First-principles data

Crystal  Symmetry  Case  Theory  Remark  Result
wurtzite GaN  P63mc  As on N's site next to Cd on Ga's site, charge 0, spin 1/2, about Cs symmetry, nucleus: Ga with 3 N at 1.92 to 1.94 Å and 1 As at 2.27 Å, 2.27 Å from the atom with the most spin, mean of 2 alike  r2SCAN on HSE06 geometries  the isotropic part lacks core polarization; in a test radical the isotropic part was over 25% off the all-electron value  gallium-69 contact hyperfine constant -45.5 MHz; anisotropic part (A∥ − a_iso)/2 of the ⁶⁹Ga hyperfine interaction 1.83 MHz
beta-gallium(III) oxide  C2/m  complex formed by Si substituting for Ga and N substituting for O, charge 0, at a 4-fold site of O and a 4-fold site of Ga, Cs symmetry, atom: the defect's Si, with 3 O and 1 N as neighbours  r²SCAN  -  ω_E (stiffest axis, all other atoms clamped) 622 cm-1; ν̃_E (intermediate-stiffness axis, all other atoms fixed) 618 cm-1; Einstein wavenumber along the softest principal axis (all other atoms fixed) 574 cm-1
an As vacancy near the interface of HfO2 on GaAs(110)  -  3.1 Å into the GaAs from interface 1, the upper (110) face of GaAs against HfO2, at a site bonded to 4 Ga  TASK  one site in one model; a metastable level in HSE06; the defect moves or rebonds away from this site; the same calculation in HSE06 missed its lab check  (+1/0) charge transition level above the VBM of GaAs 0.72 eV; (0/-1) charge transition level above the VBM of GaAs 0.31 eV; (-1/-2) charge transition level above the VBM of GaAs 1.44 eV
antiparallel bilayer of CdI2-type ZnBr2 on SnS2 sliding from AbC AcB to AbC BaC stacking  -  sites lettered from the bottom, anions in capitals, strained to a common lattice  rev-vdW-DF2  not checked against measurements  a-axis lattice constant 3.702 Å; change in the vacuum-to-vacuum electric potential difference, top minus bottom -24.8 mV; switchable 2D polarisation (half the magnitude of the change in vertical dipole per unit area) 0.110 pC/m
otherwise unpassivated GaSb(110) surface  -  reaction Cl* + H* → HCl(g) (recombinative desorption) at two bonded surface atoms (Ga-Cl and Sb-H), 1.58 nm² cell  r2SCAN+rVV10  this method missed its lab check on barriers  forward activation energy 1.28 eV; reverse reaction barrier relative to the adsorbed product state 0.43 eV
C  Fd-3m  Tc on C's site, charge 0, spin 1/2, about D2d symmetry  PBEsol on HSE06 geometries  -  net spin magnetization summed over all C sites 0.28 electrons; net spin magnetization summed over all Tc sites 0.72 electrons
a-GaZnO (Ga:Zn = 1:5)  -  Zn atom (bonded to 4 O; 2.69 Å from the defect) at interstitial H (charge -1; as a hydroxyl; nearest metals Zn at 2.4 Å, Zn at 2.6 Å, Zn at 2.7 Å, Zn at 2.7 Å and Zn at 2.7 Å)  r²SCAN  such values missed their lab check; a learned potential made the glass; metals trap two of the electrons, and in HSE06 such forms are almost never as stable as charge +1; includes a lasting rearrangement of the glass; the sign means little, as η is near 1  C_Q (e²qQ/h) of ⁶⁷Zn 29.9 MHz; EFG asymmetry parameter η 0.95
amorphous Ga-Zn oxide (Ga:Zn = 1:1)  -  O atom (bonded to 2 Ga and 1 Zn; 3.20 Å from the defect) at an O vacancy holding one H (charge +1; as H on metal; the missing O was bonded to 2 Ga and 1 Zn; nearest metals Ga at 1.6 Å, Ga at 2.0 Å, Zn at 2.5 Å, Zn at 3.1 Å and Zn at 3.3 Å)  LAK on r2SCAN geometries  such values missed their lab check; a learned potential made the glass  ¹⁷O quadrupole coupling C_Q (eQV_zz/h) -2.93 MHz
Ge on Si's site near the interface of HfO2/SiO2 on Si(001)  -  2.5 Å into the amorphous SiO2 from interface 2, the first interface of SiO2 with HfO2, at a site bonded to 4 O  TASK  one site in one model; shallow levels aren't counted  thermodynamically stable charge state across the entire band gap of Si 0.00 e
monoclinic zirconium dioxide  P21/c  complex formed by Y substituting for Zr and F substituting for O, charge -1, spin 1/2, on the O site with 3 Zr at a mean 2.09 Å, about C1 symmetry, nucleus: Zr with 7 O at 2.05 to 2.29 Å, 5.71 Å from the atom with the most spin  r2SCAN on HSE06 geometries  not checked against measurements  quadrupolar coupling constant of ⁹¹Zr -24.5 MHz
titanium nitride  Fm-3m  atomic nitrogen adsorbed on the (100) surface, unreconstructed, with the step along [010], on the vicinal (501) surface with terraces 10.5 Å wide, one N per 8.4 Å of step, with N at the step, bonded to 1 Ti of the step's foot and 1 Ti of the step's edge  GGA-PBEsol  not checked against measurements  relative energy ΔE with respect to the most favorable terrace site -1.57 eV
Al4Sb3As  P-43m  Sc on Al's site, an ordered alloy  r2SCAN+rVV10 with HSE06 band edges  -  only stable charge state 0.00 e